First-principles data

| Crystal | Space group | Theory | V/N [Å^3/atom] |
|---|---|---|---|
| MoSSe | P63mc | PBE+D3(BJ) | 18.4 |